| Formula | System | Theory | Remark | Result |
|---|---|---|---|---|
| H-terminated Ge(111) (one H per surface Ge atom) | etch step (*Ge)SiHCl2 + H2O(g) → *GeH + SiHCl2(OH)(g) (H2O breaking the last Si-Ge back bond), 1.25 nm² surface cell | HSE06-D3(BJ)//r2SCAN+rVV10 | r2SCAN+rVV10 missed its lab check on barriers | activation energy Ea with respect to the adsorbed reactant state 1.41 eV; energy of the transition state with respect to the infinitely separated reactants 1.22 eV; reverse activation energy relative to the adsorbed products 1.84 eV; maximum energy increase from any state to any later state along the reaction path, counting desorption 1.41 eV |
| LaF3(0001) slab | ligand transfer F* + TaCl5 → Cl* + TaFCl4, which hands Cl to a top La atom (originally bonded to 9 F), 1.33 nm² surface cell | rev-vdW-DF2//r2SCAN+rVV10 | r2SCAN+rVV10 missed its lab check on barriers; a higher saddle may lie on the way; a lower path may exist; other bonds change too; the saddle may be that of another motion | energy barrier from the adsorbed state 0.61 eV; ETS − E_separated reactants -0.93 eV; reverse activation energy from the adsorbed products 1.06 eV; highest overall barrier between any state and a later state, with the desorption step counted 1.61 eV |
| OH-terminated α-cristobalite SiO2(101) with 4.9 OH nm⁻² as single silanols | reaction O-Ta(NMe2)4* → O-Ta(NMe2)2(NMeCH2)* + HNMe2 (hydrogen transfer between ligands; following O-H* + Ta(NMe2)5 → O-Ta(NMe2)4* + HNMe2; the grafted Ta is bonded to one O of the surface), 1.63 nm² supercell | r2SCAN+rVV10 | not checked against measurements; a lower path may exist | activation energy 1.59 eV; reverse activation energy relative to the adsorbed products 0.75 eV |
| Si(111):CH3 (one CH3 bound to each first-layer Si) | etch step (*Si)3Si(CH3) + HF(g) + HF(g) → (*Si)3SiF + CH4(g) + HF(g) (HF replacing CH3, with a second HF as the proton's relay), 1.15 nm² surface cell | rev-vdW-DF2//r2SCAN+rVV10 | r2SCAN+rVV10 missed its lab check on barriers; a lower path may exist | activation energy Ea with respect to the adsorbed reactant state 1.94 eV; energy of the transition state with respect to the infinitely separated reactants 1.47 eV; reverse activation energy relative to the adsorbed products 3.25 eV |
| a-Si3N4 (4.3 F nm⁻², 4.3 NH nm⁻²) | etch step (*N)SiF3 + CHF3(g) → *N(CHF2) + SiF4(g) (CHF3 breaking the last Si-N back bond; once the site has reacted with 2 HF), at the Si atom initially coordinated to three F at 1.57, 1.58 and 1.58 Å and one N at 1.67 Å, breaking the 1.67 Å bond, 1.16 nm² supercell | RPBE//r2SCAN+rVV10 | r2SCAN+rVV10 missed its lab check on barriers; its edge-sharing tetrahedra may be unusually reactive; one patch of a glass that a learned potential made; one site of one small amorphous model; the surface is metastable, as it has a lower form | activation energy Ea with respect to the adsorbed reactant state 3.02 eV; energy of the transition state with respect to the infinitely separated reactants 3.13 eV; reverse activation energy relative to the adsorbed products 3.66 eV; maximum energy increase from any state to any later state along the reaction path, counting desorption 3.13 eV |
| Si0.5Ge0.5(100)-(2×1), with one H on each dimer atom | etch step (*Ge)(*Si)Ge(OH)2 + H2O(g) + H2O(g) → (*Si)Ge(OH)3 + *GeH + H2O(g) (H2O breaking the Ge-Ge back bond, with a second H2O as the proton's relay; once the site has reacted with 1 H2O), at the Ge that starts bonded to O at 1.79, O at 1.80, Si at 2.40 and Ge at 2.44 Å, whose 2.44 Å bond breaks, 1.22 nm² cell | HSE06-D3(BJ)//r2SCAN+rVV10 with a ωB97M-V cluster correction | r2SCAN+rVV10 missed its lab check on barriers; one random arrangement of the alloy | activation energy Ea with respect to the adsorbed reactant state 2.40 eV; energy of the transition state with respect to the infinitely separated reactants 1.40 eV; reverse activation energy relative to the adsorbed products 1.60 eV |
| F/H-terminated GaN(10-10) (one F per surface Ga, one H per surface N) | etch step *GaF + HF(g) → *GaF-F + H (on 1 N) (HF splitting its H-F bond), 0.99 nm² surface cell | RPBE//r2SCAN+rVV10 | not checked against measurements; a higher saddle may lie on the way; the saddle covers only a later part of the step | activation energy Ea with respect to the adsorbed reactant state 2.13 eV; energy of the transition state with respect to the infinitely separated reactants 1.93 eV |